Computed values

Calculations on Cl substituting for F in MnTiF6 (space group Fm-3m) (1 in 24) with DFT-HSE06 yield an average of the 2 shortest interatomic distances from the doping site of 2.368 Å and a volume change per atom of -1.281 %. With DFT-HSE06, we obtain for Cl_O (site 1 of 4) in monoclinic Rb2Se2O7 (space group No. 15) (1/28 substitution) (remark: doubtful: a label or description may not fit the structure that was computed) an average of the 2 shortest interatomic distances from the doping site of 2.598 Å. Calculations on B_O (site 2 of 2) in cubic Ba2Ir3O9 (space group No. 197) (1/18 substitution) with DFT-r2SCAN yield an average of the 2 shortest interatomic distances from the doping site of 1.863 Å and a volume change per atom of 1.495 %. With DFT-HSE06, we obtain for Cl_O (site 2 of 2) in monoclinic NaFeO2 (space group No. 7) (1/16 substitution) (remark: doubtful: the result may have an error that comes from the set-up or the analysis) an average of the 2 shortest interatomic distances from the doping site of 2.442 Å. With DFT-r2SCAN, we obtain for Ni substituting for Ag (5-fold site) in Ag2HPO4 (space group P3112) (1 in 6) an average of the 2 shortest interatomic distances from the doping site of 1.946 Å and a volume change per atom of -2.294 %. Calculations on B_O in cubic perovskite BaFeO3 (1/24 substitution) with DFT-r2SCAN yield an average of the 2 shortest interatomic distances from the doping site of 1.382 Å and a volume change per atom of 10.85 %. With DFT-r2SCAN, we obtain for Br_At in tetragonal Fr2LiYAt6 (space group No. 139) (1/18 substitution) an average of the 2 shortest interatomic distances from the doping site of 2.689 Å and a volume change per atom of -1.148 %. Calculations on N_O (site 1 of 3) in orthorhombic V2O5 (space group No. 43) (10% N doping) with DFT-r2SCAN yield an average of the 2 shortest interatomic distances from the doping site of 1.823 Å.